Q: What does HSE06 hybrid DFT give for the (11-20) facet of AlIn2As2Sb (space group P3m1) (4.3 Å thick)?
A: The E_vac − E_CBM is 3.4 eV.

Task: estimate the PET-OMat-S (machine-learned potential) result for Sn2CuAu (space group P-3m1).
Answer: lowest optical-branch frequency at the BZ center (negative for an imaginary mode) 75.46 cm⁻¹